Relaxed structures from a DFT study of Cl on Te's site at the Zn core of the 30° Shockley partial in ZnTe (F-43m)

They can include metastable forms and reference structures, such as a clean host or a free molecule. Learned potentials proposed many of the starting structures, and made any amorphous part.

The defect in the perfect supercell (ClTe287Zn288, net moment 1 μB), relaxed in r2SCAN:
576
Lattice="22.469 -21.184 0 22.469 21.184 0 0 0 17.2967" pbc="T T T"
Zn 24.963 -17.658 -0.001
Te 24.96 -15.01 0.002
Zn 19.969 -14.12 -0.001
Zn 27.457 -14.129 0.005
Te 19.967 -11.473 0.001
Te 27.449 -11.483 0.008
Zn 14.975 -10.591 -0.001
Zn 22.464 -10.591 0.003
Zn 29.944 -10.603 0.012
Te 29.928 -7.958 0.015
Te 14.975 -7.943 0
Te 22.462 -7.943 0.006
Zn 17.471 -7.06 0.003
Zn 24.959 -7.061 0.008
Zn 32.423 -7.086 0.031
Te 17.473 -4.412 0.004
Te 24.964 -4.414 0.009
Te 32.366 -4.442 0.009
Zn 12.48 -3.532 0
Zn 19.971 -3.529 0.007
Zn 27.466 -3.536 0.005
Te 12.482 -0.884 0.002
Te 19.973 -0.881 0.008
Te 27.467 -0.888 0.009
Zn 7.488 -0.004 -0.001
Zn 14.979 -0.001 0.005
Zn 22.472 -0.001 0.008
Zn 37.449 0.005 0.011
Te 7.487 2.643 0.002
Te 14.978 2.648 0.006
Te 22.469 2.648 0.007
Te 29.963 2.635 0.004
Zn 9.984 3.526 0.005
Zn 17.475 3.532 0.008
Zn 24.968 3.526 0.006
Zn 32.46 3.513 0.002
Te 9.982 6.173 0.007
Te 17.473 6.181 0.008
Te 24.965 6.175 0.002
Te 32.456 6.164 0
Zn 12.478 7.055 0.01
Zn 19.97 7.062 0.004
Zn 27.463 7.055 0.001
Zn 34.947 7.062 0
Te 12.471 9.703 0.012
Te 19.968 9.712 0
Zn 14.968 10.578 0.017
Te 14.968 13.233 0.043
Zn 34.819 -3.598 0.149
Zn 38.69 -3.533 2.066
Zn 18.71 10.615 2.148
Te 18.694 13.27 2.121
Zn 21.199 14.133 2.14
Te 21.16 16.78 2.095
Zn 23.673 17.649 2.129
Zn 21.219 -17.653 2.156
Te 21.216 -15.006 2.16
Te 28.705 -15.011 2.167
Zn 16.223 -14.123 2.16
Zn 23.713 -14.124 2.163
Te 16.223 -11.475 2.161
Te 23.71 -11.477 2.166
Te 31.197 -11.483 2.173
Zn 18.719 -10.591 2.163
Zn 26.206 -10.595 2.17
Te 33.684 -7.958 2.186
Te 11.23 -7.947 2.159
Te 18.719 -7.943 2.165
Te 26.2 -7.948 2.174
Zn 13.726 -7.062 2.162
Zn 21.216 -7.06 2.168
Zn 28.696 -7.069 2.18
Zn 36.175 -7.088 2.206
Te 6.238 -4.42 2.153
Te 13.728 -4.414 2.163
Te 21.219 -4.412 2.17
Te 28.691 -4.421 2.184
Te 36.196 -4.441 2.205
Zn 8.735 -3.534 2.158
Zn 16.225 -3.53 2.166
Zn 23.719 -3.532 2.172
Zn 31.182 -3.542 2.195
Te 1.241 -0.887 2.152
Te 8.736 -0.886 2.161
Te 16.227 -0.882 2.167
Te 23.72 -0.884 2.171
Te 31.21 -0.895 2.172
Te 38.695 -0.885 2.157
Zn 3.741 -0.006 2.156
Zn 11.233 -0.003 2.164
Zn 18.725 0.001 2.17
Zn 26.22 -0.006 2.172
Zn 33.716 -0.045 2.157
Zn 41.19 0.005 2.151
Te 3.741 2.642 2.16
Te 11.233 2.645 2.167
Te 18.723 2.65 2.17
Te 26.216 2.643 2.169
Te 33.711 2.612 2.158
Te 41.19 2.65 2.155
Zn 6.238 3.525 2.163
Zn 13.729 3.529 2.169
Zn 21.221 3.53 2.169
Zn 28.715 3.52 2.166
Zn 36.194 3.529 2.161
Te 13.728 6.177 2.171
Te 21.219 6.179 2.166
Te 28.711 6.169 2.163
Te 36.196 6.176 2.16
Zn 31.208 7.049 2.162
Zn 8.733 7.054 2.17
Zn 16.224 7.06 2.172
Zn 23.717 7.058 2.163
Te 16.221 9.71 2.177
Te 23.714 9.707 2.157
Te 31.205 9.699 2.159
Zn 11.224 10.578 2.178
Zn 26.212 10.586 2.158
Zn 33.699 10.589 2.16
Te 26.209 13.235 2.152
Zn 28.707 14.115 2.155
Te 22.467 -18.537 4.319
Zn 24.964 -17.655 4.322
Te 17.473 -15.005 4.321
Te 24.962 -15.007 4.325
Zn 19.969 -14.122 4.323
Zn 27.459 -14.125 4.329
Te 12.478 -11.478 4.322
Te 19.967 -11.474 4.325
Te 27.456 -11.477 4.332
Zn 14.974 -10.592 4.323
Zn 22.464 -10.591 4.329
Zn 29.953 -10.596 4.336
Te 14.974 -7.944 4.324
Te 22.463 -7.944 4.331
Te 29.949 -7.949 4.341
Zn 9.981 -7.064 4.32
Zn 17.471 -7.06 4.327
Zn 24.96 -7.062 4.338
Te 9.983 -4.416 4.32
Te 17.474 -4.412 4.328
Te 24.962 -4.414 4.339
Te 39.926 -4.409 4.251
Zn 4.98 -3.536 4.307
Zn 12.48 -3.532 4.324
Zn 19.972 -3.529 4.332
Te 4.99 -0.888 4.318
Te 12.482 -0.884 4.326
Te 19.974 -0.88 4.333
Te 27.468 -0.887 4.337
Te 34.956 -0.897 4.338
Te 42.439 -0.883 4.31
Zn -0.003 0 4.315
Zn 7.487 -0.004 4.322
Zn 14.978 0 4.329
Zn 22.473 -0.001 4.334
Zn 29.968 -0.011 4.34
Zn 37.447 -0.002 4.324
Te 7.488 2.644 4.325
Te 14.978 2.649 4.331
Te 22.47 2.648 4.332
Te 29.963 2.637 4.331
Te 37.448 2.645 4.319
Zn 9.984 3.527 4.328
Zn 17.475 3.532 4.332
Zn 24.969 3.526 4.332
Zn 32.463 3.507 4.324
Zn 39.943 3.531 4.319
Te 9.983 6.175 4.332
Te 17.473 6.182 4.334
Te 24.965 6.175 4.327
Te 32.458 6.159 4.322
Zn 12.479 7.056 4.334
Zn 19.968 7.07 4.323
Zn 27.463 7.053 4.326
Zn 34.948 7.057 4.323
Te 12.477 9.704 4.339
Te 19.961 9.721 4.31
Te 27.459 9.702 4.321
Zn 14.971 10.586 4.343
Zn 22.461 10.595 4.314
Zn 29.957 10.582 4.322
Te 22.455 13.245 4.3
Te 29.955 13.231 4.318
Zn 17.468 14.128 4.305
Zn 24.955 14.121 4.308
Te 24.947 16.769 4.289
Zn 19.958 17.652 4.286
Zn 32.444 -7.067 4.35
Te 32.448 -4.42 4.351
Zn 27.459 -3.535 4.351
Zn 34.943 -3.543 4.376
Te 14.974 13.234 4.356
Zn 38.69 -3.529 6.426
Te 21.227 16.771 6.44
Zn 21.221 -17.651 6.481
Te 21.219 -15.004 6.484
Te 28.709 -15.007 6.49
Zn 16.224 -14.122 6.483
Zn 23.716 -14.121 6.487
Te 16.223 -11.474 6.484
Te 23.714 -11.474 6.49
Te 31.203 -11.476 6.498
Zn 18.72 -10.59 6.487
Zn 26.211 -10.591 6.495
Te 11.229 -7.946 6.482
Te 18.719 -7.942 6.489
Te 26.211 -7.944 6.498
Te 33.699 -7.947 6.507
Zn 13.726 -7.061 6.485
Zn 21.215 -7.059 6.492
Zn 28.71 -7.063 6.508
Zn 36.192 -7.063 6.518
Te 6.234 -4.418 6.47
Te 13.727 -4.413 6.486
Te 21.22 -4.411 6.495
Te 28.717 -4.416 6.509
Te 36.197 -4.415 6.541
Zn 8.732 -3.534 6.479
Zn 16.224 -3.529 6.489
Zn 23.719 -3.531 6.503
Zn 31.22 -3.542 6.531
Te 1.249 -0.883 6.475
Te 8.736 -0.886 6.484
Te 16.227 -0.881 6.491
Te 23.723 -0.882 6.497
Te 31.213 -0.893 6.506
Te 38.7 -0.882 6.479
Zn 3.746 -0.001 6.48
Zn 11.233 -0.002 6.488
Zn 18.724 0.004 6.494
Zn 26.224 -0.005 6.503
Zn 33.706 -0.012 6.503
Zn 41.196 0.001 6.474
Te 3.745 2.647 6.483
Te 11.233 2.646 6.49
Te 26.218 2.644 6.495
Te 33.709 2.636 6.495
Te 41.194 2.649 6.48
Te 18.722 2.653 6.496
Zn 6.242 3.53 6.487
Zn 13.729 3.53 6.493
Zn 21.22 3.534 6.491
Zn 28.719 3.519 6.498
Zn 36.202 3.526 6.483
Te 13.728 6.178 6.497
Te 21.216 6.184 6.486
Te 28.712 6.169 6.489
Te 36.198 6.175 6.483
Zn 31.211 7.042 6.488
Zn 8.736 7.061 6.494
Zn 16.224 7.062 6.498
Zn 23.714 7.062 6.486
Te 16.223 9.71 6.504
Te 23.709 9.711 6.478
Te 31.206 9.694 6.484
Zn 11.23 10.59 6.501
Zn 18.72 10.592 6.479
Zn 26.209 10.589 6.479
Zn 33.697 10.591 6.481
Te 18.719 13.24 6.465
Te 26.205 13.238 6.472
Zn 21.216 14.123 6.468
Zn 28.704 14.117 6.478
Zn 23.722 17.653 6.459
Te 22.474 -18.532 8.642
Zn 24.97 -17.65 8.645
Te 17.475 -15.002 8.644
Te 24.967 -15.003 8.649
Zn 19.972 -14.119 8.646
Te 12.477 -11.473 8.643
Te 19.969 -11.472 8.649
Zn 14.974 -10.589 8.645
Te 14.974 -7.942 8.647
Zn 9.98 -7.064 8.644
Zn 17.471 -7.059 8.65
Te 9.98 -4.415 8.643
Te 39.987 -4.418 8.555
Zn 4.997 -3.533 8.636
Zn 12.478 -3.532 8.648
Te 4.995 -0.885 8.641
Te 42.449 -0.877 8.635
Zn 0.007 0.005 8.638
Zn 7.491 0 8.646
Te 7.49 2.647 8.649
Te 37.453 2.647 8.643
Zn 39.947 3.536 8.642
Te 24.964 6.178 8.649
Zn 27.462 7.056 8.649
Zn 34.946 7.065 8.64
Te 19.966 9.711 8.645
Te 27.458 9.706 8.642
Zn 22.464 10.591 8.642
Zn 29.957 10.584 8.643
Te 22.462 13.24 8.633
Te 29.953 13.233 8.64
Zn 17.474 14.119 8.63
Zn 24.961 14.12 8.636
Te 24.969 16.769 8.624
Zn 20.003 17.662 8.605
Zn 27.463 -14.12 8.652
Te 27.462 -11.473 8.656
Zn 22.466 -10.589 8.652
Zn 29.958 -10.586 8.661
Te 22.465 -7.941 8.653
Te 29.962 -7.941 8.667
Zn 24.962 -7.059 8.658
Zn 32.464 -7.057 8.676
Te 17.472 -4.411 8.652
Te 24.973 -4.411 8.662
Te 32.459 -4.414 8.702
Zn 19.969 -3.528 8.655
Zn 27.478 -3.536 8.679
Zn 34.947 -3.526 8.728
Te 12.481 -0.883 8.65
Te 19.973 -0.879 8.655
Te 27.474 -0.887 8.665
Te 34.971 -0.888 8.665
Zn 14.978 0.001 8.653
Zn 22.472 0.002 8.657
Zn 29.979 -0.018 8.683
Zn 37.468 -0.002 8.655
Te 14.978 2.649 8.655
Te 29.966 2.634 8.661
Te 22.469 2.651 8.654
Zn 9.986 3.531 8.652
Zn 17.473 3.537 8.659
Zn 24.968 3.529 8.655
Zn 32.467 3.503 8.671
Te 9.985 6.179 8.656
Te 17.47 6.187 8.664
Te 32.459 6.158 8.654
Zn 12.48 7.066 8.659
Zn 19.969 7.062 8.651
Te 12.479 9.713 8.665
Zn 14.973 10.598 8.666
Te 14.976 13.246 8.68
Zn 38.747 -3.552 10.693
Zn 21.228 -17.648 10.803
Te 21.222 -15.001 10.808
Te 28.712 -15.004 10.814
Zn 16.225 -14.116 10.803
Zn 23.719 -14.119 10.81
Te 16.224 -11.469 10.807
Te 23.715 -11.472 10.813
Te 31.207 -11.471 10.821
Zn 18.721 -10.587 10.809
Zn 26.212 -10.59 10.817
Zn 33.699 -10.573 10.825
Te 11.229 -7.945 10.806
Te 18.72 -7.94 10.812
Te 26.208 -7.944 10.818
Te 33.697 -7.93 10.847
Zn 13.725 -7.061 10.809
Zn 21.217 -7.058 10.815
Zn 28.703 -7.057 10.828
Zn 36.193 -7.057 10.847
Te 6.238 -4.417 10.802
Te 13.727 -4.413 10.81
Te 21.218 -4.41 10.816
Te 28.731 -4.415 10.836
Zn 8.735 -3.533 10.807
Zn 16.224 -3.53 10.814
Zn 23.717 -3.53 10.819
Te 1.255 -0.881 10.799
Te 8.737 -0.884 10.809
Te 16.227 -0.881 10.815
Te 23.721 -0.881 10.819
Te 31.225 -0.918 10.839
Te 38.707 -0.887 10.815
Zn 33.726 -0.066 10.845
Zn 3.751 0.002 10.804
Zn 11.234 0 10.812
Zn 18.724 0.002 10.817
Zn 26.222 -0.005 10.825
Zn 41.195 0.005 10.796
Te 3.748 2.649 10.807
Te 11.234 2.648 10.814
Te 26.216 2.645 10.817
Te 33.719 2.603 10.832
Te 18.723 2.651 10.818
Te 41.201 2.654 10.801
Zn 6.244 3.533 10.811
Zn 13.73 3.533 10.817
Zn 21.221 3.532 10.817
Zn 28.715 3.523 10.818
Zn 36.191 3.547 10.79
Te 13.729 6.182 10.82
Te 21.218 6.181 10.814
Te 28.71 6.173 10.811
Te 36.195 6.191 10.801
Zn 8.738 7.066 10.818
Zn 16.22 7.077 10.827
Zn 23.716 7.06 10.811
Zn 31.209 7.05 10.811
Te 16.214 9.731 10.84
Te 23.713 9.709 10.805
Te 31.205 9.7 10.807
Zn 18.719 10.589 10.808
Zn 26.211 10.589 10.805
Zn 33.699 10.59 10.807
Te 18.717 13.237 10.798
Te 26.209 13.238 10.8
Zn 21.217 14.122 10.798
Zn 28.707 14.118 10.803
Te 21.241 16.771 10.771
Zn 23.735 17.655 10.789
Te 36.266 -4.412 10.892
Zn 31.261 -3.591 10.949
Te 40.012 -4.43 12.854
Zn 37.452 0.111 12.95
Zn 20.028 17.666 12.94
Te 22.475 -18.53 12.967
Zn 24.971 -17.65 12.969
Te 17.483 -14.979 12.967
Te 24.966 -15.003 12.973
Zn 19.981 -14.107 12.969
Zn 27.462 -14.12 12.975
Te 12.478 -11.475 12.969
Te 19.972 -11.463 12.972
Te 27.46 -11.473 12.978
Zn 14.975 -10.59 12.97
Zn 22.469 -10.585 12.975
Zn 29.955 -10.583 12.98
Te 14.974 -7.942 12.971
Te 22.464 -7.939 12.977
Te 29.953 -7.94 12.983
Zn 9.982 -7.064 12.969
Zn 17.471 -7.059 12.974
Zn 24.962 -7.059 12.979
Zn 32.411 -6.941 12.972
Te 9.982 -4.415 12.969
Te 17.473 -4.411 12.976
Te 24.961 -4.412 12.981
Te 32.66 -4.358 13.009
Zn 4.991 -3.534 12.966
Zn 12.479 -3.531 12.973
Zn 19.971 -3.529 12.979
Zn 27.462 -3.54 12.982
Te 4.994 -0.885 12.968
Te 12.482 -0.883 12.974
Te 19.973 -0.881 12.979
Te 27.472 -0.888 12.984
Te 35.03 -0.921 13.032
Te 42.454 -0.873 12.957
Zn 0.011 0.007 12.96
Zn 7.49 -0.001 12.971
Zn 14.979 0 12.977
Zn 22.471 -0.001 12.981
Zn 29.978 -0.01 12.987
Te 7.49 2.647 12.973
Te 14.978 2.649 12.979
Te 22.469 2.648 12.979
Te 29.963 2.64 12.98
Te 37.465 2.726 12.954
Zn 9.987 3.531 12.976
Zn 17.475 3.533 12.98
Zn 24.968 3.528 12.979
Zn 32.461 3.512 12.979
Zn 39.97 3.564 12.959
Te 9.986 6.179 12.979
Te 17.473 6.183 12.982
Te 24.964 6.177 12.974
Te 32.458 6.163 12.973
Zn 12.482 7.066 12.982
Zn 19.971 7.063 12.977
Zn 27.462 7.056 12.973
Zn 34.948 7.061 12.969
Te 12.477 9.715 12.987
Te 19.968 9.712 12.972
Te 27.459 9.705 12.968
Zn 14.963 10.624 13.007
Zn 22.466 10.59 12.968
Zn 29.957 10.585 12.969
Te 22.465 13.24 12.96
Te 29.955 13.234 12.966
Te 14.957 13.293 13.04
Zn 17.482 14.111 12.97
Zn 24.963 14.121 12.962
Te 24.962 16.77 12.962
Zn 36.229 -3.302 13.337
Zn 38.588 -3.363 14.784
Zn 31.226 -3.583 15.03
Zn 21.235 -17.638 15.13
Te 21.224 -14.994 15.133
Te 28.704 -15.012 15.138
Zn 16.225 -14.117 15.132
Zn 23.721 -14.117 15.136
Te 16.223 -11.47 15.133
Te 23.714 -11.472 15.138
Te 31.187 -11.49 15.145
Zn 18.72 -10.588 15.135
Zn 26.21 -10.591 15.139
Te 33.615 -7.971 15.139
Te 11.23 -7.946 15.131
Te 18.719 -7.941 15.137
Te 26.204 -7.946 15.143
Zn 13.727 -7.061 15.134
Zn 21.216 -7.059 15.14
Zn 28.699 -7.06 15.137
Te 6.237 -4.418 15.128
Te 13.728 -4.413 15.135
Te 21.218 -4.411 15.142
Te 28.709 -4.418 15.142
Zn 8.734 -3.534 15.132
Zn 16.225 -3.53 15.138
Zn 23.716 -3.531 15.144
Te 1.247 -0.884 15.126
Te 8.736 -0.885 15.133
Te 16.227 -0.882 15.139
Te 23.72 -0.883 15.143
Te 31.218 -0.912 15.143
Te 38.714 -0.762 15.111
Zn 3.745 -0.003 15.13
Zn 11.233 -0.002 15.136
Zn 18.724 0.001 15.142
Zn 26.221 -0.006 15.141
Zn 33.711 -0.031 15.148
Zn 41.239 0.037 15.123
Te 3.743 2.644 15.133
Te 11.233 2.646 15.139
Te 18.723 2.65 15.142
Te 26.216 2.644 15.141
Te 33.712 2.622 15.141
Te 41.205 2.678 15.126
Zn 6.24 3.526 15.136
Zn 13.73 3.53 15.141
Zn 21.221 3.531 15.141
Zn 28.714 3.523 15.14
Zn 36.195 3.539 15.132
Te 13.728 6.178 15.143
Te 21.219 6.18 15.139
Te 28.711 6.172 15.136
Te 36.196 6.185 15.134
Zn 8.73 7.05 15.141
Zn 31.208 7.049 15.134
Zn 16.223 7.062 15.143
Zn 23.717 7.059 15.136
Te 16.222 9.713 15.149
Te 23.714 9.708 15.131
Te 31.206 9.7 15.131
Zn 11.209 10.57 15.147
Zn 18.72 10.591 15.136
Zn 26.212 10.588 15.13
Zn 33.699 10.59 15.132
Te 18.72 13.242 15.13
Te 26.21 13.236 15.125
Zn 21.219 14.123 15.12
Zn 28.707 14.117 15.128
Te 21.212 16.77 15.119
Zn 23.712 17.653 15.125
Zn 36.097 -7.204 15.224
Cl 35.838 -4.745 15.485
Te 39.779 -4.351 17.087
Zn 19.855 17.648 17.225
Te 22.466 -18.54 17.292
Te 17.471 -15.003 17.293
Te 12.478 -11.475 17.295
Zn 9.982 -7.065 17.293
Te 9.983 -4.416 17.293
Zn 4.988 -3.535 17.29
Te 34.975 -0.961 17.286
Te 4.991 -0.888 17.292
Te 42.434 -0.885 17.285
Zn 29.969 -0.017 17.294
Te 37.441 2.65 17.293
Zn 39.941 3.533 17.292
Te 27.46 9.703 17.293
Zn 22.466 10.592 17.292
Zn 29.958 10.583 17.293
Te 22.462 13.24 17.285
Te 29.956 13.233 17.29
Zn 24.96 14.118 17.287
Zn 17.447 14.188 17.253
Te 24.958 16.766 17.284
Zn 22.466 21.178 17.288
